First-principles data

DD-PBE0 gives interstitial H in amorphous Ga-Sn oxide (Ga:Sn = 1:1) (remark: a learned potential made the glass; not checked against measurements; some of its traps are shallow in r2SCAN, and may ionise in a larger cell) a standard deviation over sites of the energy as a hydroxyl beside two trapped electrons less that as a hydride (charge -1) of 0.46 eV.